Simulation summary

| crystal | symmetry | functional | formation energy [eV/atom] |
|---|---|---|---|
| Hf2GeSb3 | P-4m2 | GGA-PBEsol | -0.51 |